DFT results

According to PBEsol+DMFT, Al substituting for Mg in MgZrCo4 (space group F-43m) (1 in 4) has a largest long-lived d-shell local moment in the paramagnetic state of 0.412 μ_B and a largest instantaneous d-shell magnetic moment of 1.489 μ_B.
According to PBEsol+DMFT, cesium copper tribromide (CsCuBr3) (space group #139) has a largest long-lived d-shell local moment in the paramagnetic state of 0.012 μ_B and a largest instantaneous d-shell magnetic moment of 0.443 μ_B.
At the PBEsol+DMFT level, Zr5RuFe4 (space group P4/mmm) shows a largest long-lived d-shell local moment in the paramagnetic state of 0.299 μ_B, a largest instantaneous d-shell magnetic moment of 1.700 μ_B and a m*/m_band of 1.411.
At the PBEsol+DMFT level, HfVGa (100) (space group #129) (3.7 Å thick layer) shows a largest long-lived d-shell local moment in the paramagnetic state of 0.754 μ_B, a largest instantaneous d-shell magnetic moment of 2.098 μ_B and a m*/m_band of 1.349.